DFT results

| Crystal | Space group | Theory | Computed E_gap [eV] |
|---|---|---|---|
| Zr2OSe3 | R-3m | r2SCAN+rVV10 | 0.5 |